Computed values

Formula	System	Theory	Remark	dTS(Ni-O), breaking bond [angstrom]	Absolute value of the transition-state imaginary frequency, frozen slab [cm⁻¹]	net Bader charge on the adsorbate in the activated complex [e]	ΔE_ZPE‡ for the forward reaction [eV]
reaction Ni(CH3C(O)CHC(CH2)O)(acac)* → Ni(acac)* + CH3C(O)CHC(CH2)O* on Al-terminated Ni2Al3(10-11)	acac: acetylacetonate	rev-vdW-DF2	the barrier may be far too high, as the path may not begin at the reactant's lowest pose	3.07	73	-3.76	0.02